Calculated properties

Within GAM, Al₂In₂PSb₃ in P4̄m2 (remark: doubtful: the gap is so narrow that the bands may be inverted) is found to have a hole effective mass (harmonic mean over directions) of 0.060 m_0.

Al₄AsSb₃ in P4̄m2 was studied in PET-MAD-S 1.6 (machine-learned potential), where its lowest q = 0 optical phonon frequency ν_opt (minus sign if imaginary) equals 61.56 cm-1, its average lattice thermal conductivity at 300 K equals 33.58 W/(m K), its basal-plane (⊥ c) lattice thermal conductivity at T = 300 K equals 36.07 W/(m K), its lattice thermal conductivity κL along c at 300 K equals 28.61 W/(m K) and its isotropic average of the lattice thermal conductivity tensor at 300 K in the absence of isotopic disorder equals 34.36 W/(m K).